Computed values

## H interstitial (H_i) near the interface, o-Hf<sub>0.5</sub>Zr<sub>0.5</sub>O<sub>2</sub>(100) on a-SiO<sub>2</sub>, 1.8 Å from interface 1 in a-SiO<sub>2</sub>, bonded to 1 O for q = +1 and to 1 Si for q = -1
TASK results
remark: one site in one model; the same calculation in HSE06 missed its lab check
position of the +1/-1 level above the valence-band top of orthorhombic Hf<sub>0.5</sub>Zr<sub>0.5</sub>O<sub>2</sub>: 2.95 eV